{"formula": "Cu(CH3CH(CH3)NC(CH2)NCH(CH3)CH3) adsorbed on Al/Cu-terminated η2-CuAl(001) (axes b < c < a)", "xc": "rev-vdW-DF2", "shortest bond from adsorbate Cu to surface Al [Å]": 2.39, "shortest bond from adsorbate Cu to surface Cu [Å]": 2.53, "shortest bond from adsorbate C to surface Al [Å]": 2.14, "shortest bond from adsorbate N to surface Al [Å]": 2.08, "longest C-C bond length within the adsorbate [Å]": 1.53, "longest C-N bond length within the adsorbate [Å]": 1.52}